Computed values

| Formula | System | Theory | Remark | Result |
|---|---|---|---|---|
| amorphous HfO2 slab terminated by 6.7 F per nm² | reaction HfCl4 → HfCl3* + Cl* at a full inhibitor layer of aniline (bound by aniline → aniline*; 3.3 per nm²), A = 1.19 nm² per cell | optB88-vdW//r²SCAN+rVV10 | not checked against measurements; a surface atom is drawn up, over an unknown barrier; one patch of a glass that a learned potential made; the slab has a lower form | ΔE_rxn (separated reactants → adsorbed products) -0.63 eV |
| pristine TiN(100) | reaction C2F3O2* → CF3* + CO2 at a full inhibitor layer of CF3COOH (bound by CF3COOH → C2O2F3* + ½ H2; 5.6 per nm²), A = 1.78 nm² per cell | rev-vdW-DF2//r²SCAN+rVV10 | r2SCAN+rVV10 missed its lab check on layers' densities and losses; a higher saddle may lie on the way | Ea 2.97 eV |
| clean W(110) | reaction MoO2Cl2 → MoOCl2* + O* at a full inhibitor layer of ethanol (bound by EtOH → C2H5O* + ½ H2; 6.7 per nm²), less one molecule per cell,, 1.48 nm² surface unit cell, gas-phase pressure of 10 Pa | transition-state theory on rev-vdW-DF2//r²SCAN+rVV10 | not checked against measurements; from a constrained structure, not a true saddle; the adsorbed precursor is ionized, so this holds only at about one per cell; the reference layer relaxed to a lower form; the top may be a constrained point on the way into the layer; the top of the way in, as none of the reaction's own was located; with estimated vibrations | Arrhenius activation energy of the reaction from the adsorbed state at 400 °C 0.06 eV; log10 of the first-order rate constant for reaction of the adsorbed species, in s⁻¹, at 400 °C 11.7 |
| bare Cu(111) | reaction Ru(PhEt)(Et-chd) → Ru(Et-chd)* + PhEt* (Ru(PhEt)(Et-chd) = (1-ethyl-1,4-cyclohexadiene)(ethylbenzene)ruthenium) at a full inhibitor layer of aniline (bound by aniline → C6H6N* + ½ H2; 5.4 per nm²), 1.48 nm² cell, gas at 10 Pa | transition-state theory on optB88-vdW//r²SCAN+rVV10 | not checked against measurements; a by-product's leaving isn't counted; a higher saddle may lie on the way; a surface atom is drawn up, over an unknown barrier; from a constrained structure, not a true saddle; the product can fall back, so it assumes a further step that takes 1 s; with estimated vibrations | log10 of the site-normalized net reaction rate in s⁻¹ at 150 °C, with competing channels neglected -26.8; log10 of the site-normalized net reaction rate in s⁻¹ at 250 °C, with competing channels neglected -24.0; log10 of the site-normalized net reaction rate in s⁻¹ at 350 °C, with competing channels neglected -22.1 |
| methylated amorphous SiO2 (a model of SiOCH), with 2.8 Si-CH3 and 1.4 OH per nm², carrying the product of O-H* + Mo(cht)(CO)3 → O-Mo(CO)3(cht·H)* | reaction Mo(CO)3(cht·H)* + H2 → MoH(CO)3* + cht·H2, 1.45 nm² cell, gas at 10 Pa | transition-state theory on ωB97M-V//r²SCAN+rVV10 | not checked against measurements; a higher saddle may lie on the way; one patch of a glass that a learned potential made; the precursor's own reaction is doubtful; the slab may have a lower form; with estimated vibrations | Arrhenius activation energy of the reaction from the adsorbed state at 250 °C 1.17 eV; log10 of the first-order rate constant for reaction of the adsorbed species, in s⁻¹, at 250 °C -1.3; log10 of the reverse rate constant in s⁻¹ at 250 °C 3.2; log10 of the reactive sticking probability at 250 °C -14.2 |
| clean Ru(0001) | reaction Ru(tmm)(CO)3 → C7H5O3Ru* + H* (by C-H scission; Ru(tmm)(CO)3 = tricarbonyl(trimethylenemethane)ruthenium) at a full inhibitor layer of octylphosphonic acid (bound by OctPO3H2 → PC8H18O3* + ½ H2; 5.7 per nm²), 1.57 nm² surface unit cell, gas-phase pressure of 10 Pa | transition-state theory on rev-vdW-DF2//r²SCAN+rVV10 | not checked against measurements; an inhibitor lifts off the surface, over an unknown barrier; from a constrained structure, not a true saddle; includes a rearrangement of the surface; the inhibitors move aside, over an unknown barrier; with estimated vibrations | log10 of the first-order rate constant for reaction of the adsorbed species, in s⁻¹, at 250 °C -69.8 |